First-principles data

[r2SCAN on HSE06 geometries] α-GaN, As at the N position neighboring Cd at the Ga position, charge 0, spin 1/2, about Cs symmetry, nucleus: Ga with 3 N at 1.92 to 1.94 Å and 1 As at 2.27 Å, 2.27 Å from the atom with the most spin, mean of 2 alike: ⁶⁹Ga quadrupole coupling constant = 12.3 MHz, Voronoi spin population of the atom = 0.008 electrons